Calculations on an inhibitor layer of dichlorodimethylsilane (bound by SiMe2Cl2 + H* → SiC2H6Cl* + HCl) on amorphous Si3N4 with 4.3×10¹⁴ cm⁻² NH2 and 4.3×10¹⁴ cm⁻² NH (surface cell area 1.16 nm²) with optB88-vdW//r2SCAN+rVV10 (remark: r2SCAN+rVV10 missed its lab check on layers' densities and losses; one patch of a glass that a learned potential made; the slab has a lower form) yield an areal density at saturation (limit: no sites left, or further molecules bound more than 0.5 eV less strongly than the first) of 2.6 molecules per nm².